DFT results

* Zn2CdHg2Se2Te3 (Cm): DFT-HSE06 energy of mixing from Cd3Hg2Se2Te3 and Zn3Hg2Se2Te3 in the Cm structure 1.858 meV/atom